amorphous In-Ga-Zn oxide (In:Ga:Zn = 1:1:4), O atom (bonded to 1 In and 3 Zn; 3.14 Å from the defect) at interstitial H (charge -1; as H on metal; nearest metals In at 1.8 Å, In at 2.0 Å, Zn at 3.0 Å, Zn at 3.0 Å and Zn at 3.2 Å) by HSE06 on r²SCAN geometries (remark: such values missed their lab check; a learned potential made the glass; usually not the lowest form at this charge; includes a lasting rearrangement of the glass) => quadrupole coupling C_Q of ¹⁷O 1.96 MHz
low-density a-InGaZnO4 model with ρ = 4.75 g·cm⁻³, O atom (bonded to 1 Ga and 2 Zn; 3.81 Å from the defect) at interstitial H (charge -1; as a hydroxyl; nearest metals Zn at 2.5 Å, In at 2.6 Å, Zn at 2.6 Å, In at 3.0 Å and Zn at 3.0 Å) by HSE06 on r²SCAN geometries (remark: such values missed their lab check; a learned potential made the glass; it may ionize in a larger cell; metals trap two of the electrons, and in HSE06 such forms are almost never as stable as charge +1) => quadrupole coupling C_Q of ¹⁷O 5.42 MHz